Calculated properties

* BiSb2Te4 [R-3m], 121Sb Mössbauer spectrum: r²SCAN+rVV10 Sb isomer shift δ (vs. InSb) -5.54 mm/s, antimony nuclear quadrupole coupling e²Qq 2.76 mm/s, principal EFG component V_zz at the Sb site -6.30 ×10²¹ V/m², EFG asymmetry parameter η at the Sb site 0.00
* SrSn₂Sb (strontium tin antimonide) [P4/mmm], 121Sb Mössbauer spectroscopy: r²SCAN+rVV10 Sb isomer shift δ (vs. InSb) -1.82 mm/s, antimony nuclear quadrupole coupling e²Qq -11.79 mm/s, principal EFG component V_zz at the Sb site 26.9 ×10²¹ V/m², EFG asymmetry parameter η at the Sb site 0.00
* CsMg₄SbAs₂ [P4/mmm], 121Sb Mössbauer spectroscopy: r²SCAN+rVV10 Sb isomer shift δ (vs. InSb) 1.71 mm/s, antimony nuclear quadrupole coupling e²Qq -2.77 mm/s, principal EFG component V_zz at the Sb site 6.32 ×10²¹ V/m², EFG asymmetry parameter η at the Sb site 0.00
* Zr₅Si₃Sb [P6₃/mcm], 121Sb Mössbauer spectroscopy: r2SCAN Sb isomer shift δ (vs. InSb) 0.77 mm/s, antimony nuclear quadrupole coupling e²Qq -12.02 mm/s, principal EFG component V_zz at the Sb site 27.4 ×10²¹ V/m², EFG asymmetry parameter η at the Sb site 0.00